Computed values

Crystal & Symmetry & Method & Result & lab value \\
\hline
orthorhombic Mo2RuAl & Immm & r2SCAN & unscreened free-electron (Drude) plasma energy 5.77 eV; minimum unscreened plasma energy over polarizations 4.01 eV; lowest volume plasmon energy E_p 22.48 eV; solar-weighted absorptance of an optically thick sample 42 %; visible light transmittance of a 10 nm film 14 %; spectral width of the indefinite-permittivity range 0.00 eV & - \\
cubic Rb2YbCuCl6 & Fm-3m & r²SCAN+rVV10 & volume 26.1 Å3/atom & - \\
cubic Cs2NaPuBr6 & Fm-3m & r²SCAN+rVV10 & net magnetization 0.00 μ_B/atom & - \\
LaAl2Ge2 & I4/mmm & r2SCAN & Re(ε) at 633 nm 9.3; ε_2 at 633 nm 24 & - \\
PbY2Br2 & R-3m & r²SCAN+rVV10 & DOS(E_F) (with SOC) 0.10 per eV per atom & - \\
RaZnP2O7 & P-1 & r2SCAN & volume 13.7 Å3/atom & - \\
monoclinic Ca2Fe2N3 & C2/m & r2SCAN & compression modulus 114 GPa & - \\
monoclinic Na2Li2CeO4 & C2/m & r2SCAN & non-SOC r2SCAN band gap 2.60 eV & - \\
monoclinic RbNa2CrF6 & P21/c & r²SCAN+U & nearest-neighbour Cr–F distance 1.90 angstrom; nearest-neighbour Na–F distance 2.20 angstrom; nearest-neighbour Rb–F distance 2.74 angstrom & - \\
tetragonal Ba2Pt4AgGe3 & P-4m2 & r2SCAN & N(E_F) 0.50 per eV per atom & - \\
monoclinic Pt5Bi2 & C2/c & r2SCAN & ⟨V_Bader⟩(Pt) 19.3 Å³; ⟨V_Bader⟩(Bi) 20.8 Å³ & - \\
orthorhombic Mn2SnO4 & Imma & r²SCAN+U & net magnetization 0.00 μ_B/atom & Mn2SnO4 (spinel, Fd-3m): saturation moment per atom = 0.0543 μB (magnetisation) \\
ScZr4N5 & I4/m & r2SCAN & abs. cross section per particle volume (small sphere in water, 400–700 nm) 61 μm²/μm³; abs. cross section per particle volume (small sphere in water, 700–1350 nm) 1.0 μm²/μm³ & - \\
MgGa2O4 & Cm & r2SCAN & E_form -2.38 eV/atom & - \\
monoclinic RbTl2WF6 & C2/m & r²SCAN+U & volume 19.5 Å3/atom & - \\
mullite-type NdMn2O5 & - & r²SCAN+U shifted to the HSE06 gap & refractive index n (λ → ∞) 2.25; optical dielectric constant 5.08; 589 nm refractive index 2.35; Δn(λ → ∞) 0.161; double refraction for 589 nm light 0.178; Abbe's number 16 & - \\
orthorhombic Gd3AcV4O16 & C222 & r²SCAN shifted to the HSE06 gap & a-axis refractive index at 589 nm 2.19; n (E ∥ b, λ = 589 nm) 2.02; refractive index along the c axis at 589 nm 2.02 & - \\
W2AlGe3 & P4mm & r2SCAN & imaginary part of the dielectric constant due to interband transitions at 3 eV 18; imaginary part of the dielectric constant due to interband transitions at 5 eV 19 & - \\
C10H10N12O2Zn & P21/c & r²SCAN+rVV10 & n(Zn 3d) per atom summed over filled states 10; occupied Zn 3d band center relative to the valence band maximum -4.15 eV; n(C 2p) per atom summed over filled states 2.6; occupied C 2p band center relative to the valence band maximum -5.54 eV; n(O 2p) per atom summed over filled states 5.1; occupied O 2p band center relative to the valence band maximum -3.89 eV & - \\
MnSbO4 & Pbcn & r²SCAN+U & nearest-neighbour Mn–O distance 1.91 angstrom; nearest-neighbour Sb–O distance 1.96 angstrom & - \\
monoclinic Sc6PN2S3 & C2/m & r2SCAN & imaginary part of the dielectric constant due to interband transitions at 0.5 eV 55; imaginary part of the dielectric constant due to interband transitions at 0.75 eV 22; imaginary part of the dielectric constant due to interband transitions at 1 eV 8.5; imaginary part of the dielectric constant due to interband transitions at 1.25 eV 5.6; imaginary part of the dielectric constant due to interband transitions at 1.5 eV 6.5; imaginary part of the dielectric constant due to interband transitions at 2 eV 4.5 & - \\
trigonal Tl4Ag6S5 & P31m & r²SCAN+rVV10 & E_form -0.18 eV/atom & - \\
rhombohedral V3Cr & R-3m & r2SCAN & Re(ε) at 633 nm 4.9; ε_2 at 633 nm 28 & - \\
tetragonal Co4Rh & I4/m & r2SCAN & shear modulus 96.7 GPa; modulus of elasticity 252 GPa; Poisson's ratio σ 0.30; density ρ 9.66 g/cc; K 210 GPa; universal anisotropy index A^U 1.3 & - \\
cubic MoCr & Pm-3m & r2SCAN & log-log slope of magnetic moment versus volume 8.99; K 222 GPa & - \\
LaMoB4 & Pbam & r2SCAN & E_form -0.52 eV/atom & - \\
ZnFeI4 & I-4 & HSE06 & size of the largest magnetic moment inside any iron atomic sphere 3.59 μ_B & - \\
monoclinic PtAuTe4 & C2/m & r²SCAN+rVV10 & elastic constant C44 51.0 GPa; elastic constant C55 39.3 GPa; elastic constant C66 23.0 GPa; elastic constant C15 -30.4 GPa; elastic constant C25 5.8 GPa; elastic constant C35 -12.1 GPa & - \\
orthorhombic CoCu14In & Amm2 & r2SCAN & n(Co 3d) per atom summed over filled states 7.9; occupied Co 3d band centre relative to E_F -2.02 eV; n(Cu 3d) per atom summed over filled states 9.8; occupied Cu 3d band centre relative to E_F -2.99 eV; n(In 5s) per atom summed over filled states 1.3; occupied In 5s band centre relative to E_F -6.86 eV & - \\
tetragonal BaPd2Bi2 & I4/mmm & r²SCAN+rVV10 & volume 26.8 Å3/atom & - \\
tetragonal La2AgGa10 & I4/mmm & r2SCAN & reflection dip wavelength λ_dip 540 nm; dip reflectivity R_dip 62 % & - \\
orthorhombic ScZr2 & Cmcm & r2SCAN & magnitude of the Zr quadrupole coupling constant 21.5 MHz; highest nuclear quadrupole resonance frequency of zirconium 6.33 MHz & - \\